Q: What does DFT-r2SCAN give for Y8GaP3Se4 (R-3m)?
A: The lattice constant a is 8.115 Å and the lattice constant c is 20.12 Å.

Q: What does DFT (LDA) give for a neutral Al-on-Zr antisite in ZrTa2Al4 (I4/mmm) (28-atom cell, from the pure elements) (remark: doubtful: it includes the strain energy of another functional's geometry)?
A: The formation energy is 2.9 eV.

Task: estimate the PBEsol+D3(BJ) result for Cl substituting for S (site 3 of 4) in CsIn5S8 (C2/m) (4.17% Cl).
Answer: theoretical widest gap near the Fermi level 1.268 eV and theoretical gap between filled and empty levels 0.000 eV

Task: estimate the WC result for InAu4Sb3 (Cmmm).
Answer: density of states within about 0.4 eV of the Fermi level 0.425 states/eV per atom

Q: What does DFT (LDA) give for the (11-20) Ga2ZnPdSc4 surface (R-3m) (11.7 Å thick film)?
A: The density of states within about 0.2 eV of the Fermi level is 0.763 states/eV per atom.

Task: estimate the HISS result for the (001) surface of Sr3MgIn (Cmcm) (11.5 Å film).
Answer: density of states within about 0.2 eV of the Fermi level 0.543 states/eV per atom

Q: What does DFT-r2SCAN give for the (0001) AgPt8 surface (P-31m) (6.8 Å thick film)?
A: The density of states within about 0.2 eV of the Fermi level is 2.042 states/eV per atom.

Q: What does DFT-HSE06 give for Ti4HfC5 (I4/mmm)?
A: The theoretical band gap is 0.0 eV.

Q: What does r²SCAN+rVV10 give for Cd_Al (site 3 of 3) in Al3InSc2N6 (Pmm2) (substitution level 1/12)?
A: The net spin moment of the cell is 1 μB and the largest spin moment on one atom is 0.179 μB.

Q: What does DFT-PBEsol give for a (100)-cut slab of PdTi (~11 Å thick)?
A: The density of states within about 0.2 eV of the Fermi level is 1.387 states/eV per atom.

Q: What does DD-r²SCANH give for S substituting for F in LaInF6 (Fm-3m) (1 in 24) (remark: doubtful)?
A: The theoretical widest gap near the Fermi level is 6.066 eV.

Q: What does DFT-HSE06 give for Co2Fe3CrY2C2 (Fmmm) (remark: doubtful: the cell isn't fully relaxed)?
A: The density of states within about 0.4 eV of the Fermi level is 0.290 states/eV per atom, the spin polarisation near the Fermi level is -47.71 %, the largest spin moment on one atom is 2.943 μB and the energy of mixing from YFe2CoC and YCr2CoC in the P4/mmm structure is 26.55 meV/atom.

Task: estimate the DFT-PBEsol result for Zr3Y (P6_3/mmc).
Answer: density of states within about 0.2 eV of the Fermi level 0.924 states/eV per atom

Q: What does DFT-HSE06 give for NiPt4Ca2Ge3 (P-4m2)?
A: The density of states within about 0.4 eV of the Fermi level is 0.445 states/eV per atom.

Task: estimate the DFT-r2SCAN result for the (001) surface of Rh2Ni3 (Immm) (6.4 Å film).
Answer: net magnetic moment 1.0 μB per atom

Q: What does DFT-r2SCAN give for Mo_Ti[0] in RuMoTi2 (P4/mmm) (vs. pure elements, 32 atoms/cell)?
A: The formation energy is 0.4 eV.

Q: What does DFT-HSE06 give for Al7BSb8 (Imm2)?
A: The mean distance from B to its 4 nearest neighbours is 2.389 Å.

Q: What does r²SCAN+D4 give for V_As[0] (site 2 of 2) in In4NAs3 (Amm2) (32 atoms per supercell)?
A: The density of states within about 0.4 eV of the Fermi level is 0.097 states/eV per atom.

Q: What does DFT-HSE06 give for FeNbScSiGe (Cm)?
A: The theoretical band gap is 0.0 eV.

Q: What does DFT-HSE06 give for the (100) PdPt2Ti2 surface (P4/mbm) (3.6 Å thick film)?
A: The density of states within about 0.2 eV of the Fermi level is 0.491 states/eV per atom.

Q: What does rVV10 give for RuRh4 (I4/m)?
A: The theoretical band gap is 0.0 eV.

Task: estimate the DFT-r2SCAN result for the (11-20) WTa2N3 surface (P-6m2) (8.7 Å thick film).
Answer: mean distance to the nearest neighbour 2.125 Å, distance between the film's outermost nuclei 7.165 Å and shortest distance between two atoms 2.032 Å

Task: estimate the DFT (LDA) result for the (100) surface of Au9Sn (C2/m) (14.0 Å film) (remark: doubtful).
Answer: density of states within about 0.2 eV of the Fermi level 0.264 states/eV per atom

Q: What does DFT-r2SCAN give for Sn_Ge (site 1 of 2) in Si3CGe2 (P3m1) (substitution level 1/8)?
A: The density of states within about 0.4 eV of the Fermi level is 0.125 states/eV per atom.